Computed values

PBEsol on HSE06 geometries gives the Ge–N complex (Ge_Al–N_i) in 2H-AlN (charge -1, spin 1/2, about Cs symmetry, nucleus: Al with 4 N at 1.89 to 1.91 Å, 2.72 Å from the atom with the most spin, mean of 2 alike) (remark: this charge is never the stable one; the isotropic part lacks core polarization) a ²⁷Al Fermi contact coupling A_iso of -5.26 MHz and a ²⁷Al anisotropic hyperfine constant b (A∥ = a + 2b) of 2.61 MHz.